Computed values

With MACE-MPA-0 (machine-learned potential), we obtain for ZnCdMgTe$_{3}$ (space group P6$_{3}$mc, no. 186) a volume of 33.8 Å³/atom.
Calculations on C$_{2}$H$_{4}$FNS (space group P$\bar{1}$, no. 2) with HSE06+D3 (remark: doubtful: two programs disagree under rev-vdW-DF2) yield a volume of 11.6 Å³/atom.